Computed values

Formula, Space group, Theory, Volume [Å³/atom]
Li7Mg2Ga7O16, #10, r²SCAN, 8.8
L21 Rh2FeSn, -, r²SCAN, 15.0
ZrPtGa, #62, r²SCAN, 17.2
NaIr2As2, #139, r²SCAN, 19.8